Simulation summary

According to r2SCAN+rVV10, bismuth antimonide(11-20) in R3m, #160 has a surface energy per unit area of 0.66 J/m2.
At the r2SCAN+rVV10 level, Ge4TeSe3 in R3m shows a net magnetization of 0.00 μB/atom.
At the r2SCAN level, Co₁₆Zr₃Lu₅(100) in P-43m, #215 shows a surface energy per unit area of 2.02 J/m2.
At the revTPSS level, fluorite-type cobalt disilicide in Fm-3m, #225 shows a calculated band gap Eg of 0.00 eV.
At the PBEsol level, ThCaH₄ in P4/mmm, #123 shows a modulus of rigidity (G) of 32 GPa and a Young modulus of 82 GPa.
At the r2SCAN level, Ni₂Fe in Pnma, #62 shows a formation energy of -0.10 eV per atom.
At the r2SCAN, Reuss's bound at 300 K level, ordered Ba₀.₅Ca₀.₅LaOF₃ in P4mm, #99 shows a r2SCAN-calculated K_Reuss at 300 K of 85.4 GPa.
According to r2SCAN, Ba4ZnMo3O12 in Im-3m has a formation energy of -2.62 eV per atom.
At the HSE06 level, V2Ru4ZnSn in P4/mmm shows a cell volume per atom of 13.8 Å3/atom.
At the r2SCANh level, spinel zirconium(IV) nitride shows a calculated band gap Eg of 1.58 eV. In the lab, Zr3N4 (cubic Th3P4 type, I-43d) shows a band gap of 1.6 eV (direct; spectroscopy combined with theory, soft X-ray spectroscopy).
According to r2SCAN, the (001) surface of Dy2GeSe in C2/c has a surface energy per unit area of 0.77 J/m2.
At the HSE06 level, MoTiK₂N₄ in Pca2₁, #29 shows a calculated band gap Eg of 2.70 eV.
At the r2SCAN+U level, CuNi3O4 in I4/mcm shows a largest local moment of 1.66 μB, a magnetization of 0.00 T and a magnetic energy difference ΔE = E_other − EFM (lowest-energy other order) of -85 meV per magnetic atom.
According to r2SCAN, dicalcium nitride in R-3m, #166 has a formation energy of -0.90 eV per atom.
According to r2SCAN, Al₃Ca₃SrSi₅ in P-6m2, #187 has a cell volume per atom of 22.4 Å3/atom.
At the r2SCANh level, Ti₂Cu₃Na₆GeO₁₂ in C2/m, #12 shows a calculated band gap Eg of 2.53 eV.
At the r2SCAN level, MgAl in Pm-3m shows a cell volume per atom of 18.8 Å3/atom.
According to r2SCAN+rVV10, AuBiSb in P213 has a net magnetization of 0.00 μB/atom.
According to r2SCAN, Al₆Hf₅C₉ in R-3m, #166 has a net magnetization of 0.00 μB/atom.
At the r2SCAN level, LiPd2Be15 in R-3m shows a modulus of rigidity (G) of 117 GPa and a Young modulus of 268 GPa.
At the anisotropic Eliashberg theory in r2SCAN level, CoNi3Si8 in Pm-3m shows an anisotropic Eliashberg Tc with the r2SCAN functional (incl. SOC correction, if any) of 0.0 K.
At the G0W0 from r2SCAN level, ordered KGeTa₀.₅Nb₀.₅O₅ in Pna2₁, #33 (start: r²SCAN) shows a minimum direct gap from r²SCAN-based G₀W₀ of 6.10 eV and a smallest vertical gap minus band gap by single-shot GW on r2SCAN orbitals of 0.00 eV.
According to r2SCAN+rVV10, ordered InAs₀.₂₅P₀.₇₅ in I-42m, #121 has a cell volume per atom of 26.1 Å3/atom.
At the r2SCAN, of the electrons alone, at long wavelengths level, GaBiO₃ in Pc, #7 shows a birefringence Δn of 0.195 and an index of refraction of 2.245.